Computed values

bare (10-10) β-Si3N4, surface N atom (bonded to 3 Si; 2.0 Å below the adsorbate-free surface's top heavy atom; one of 2 alike) beside intact adsorbed BCl3, surface coverage 0.76 nm⁻²; HSE06 ΔSCF on r²SCAN+rVV10 geometries (remark: its lab check passed, but had no case like this; at best metastable, as a reacted form is lower; a bond of the surface opens); binding energy E_b of the nitrogen 1s level with respect to the vacuum level of the surface without adsorbates (calibrated to one measured line) 403.31 eV; N 1s binding energy shift relative to the substrate peak -0.28 eV